First-principles data

According to r2SCAN+rVV10, Mg3O2(SeO3) in P-1, triclinic has a mean atomic volume of 12.8 Å3/atom.
At the DFT (r2SCAN) level, PtO2 (platinum dioxide) in P-31m, trigonal shows a mean atomic volume of 10.7 Å3/atom.
At the r2SCAN+U level, Al2Ti3O5 in P2_1/m, monoclinic shows a mean atomic volume of 10.3 Å3/atom.
According to DFT (r2SCAN), HfWOs2 in Fm-3m, cubic has a mean atomic volume of 16.0 Å3/atom.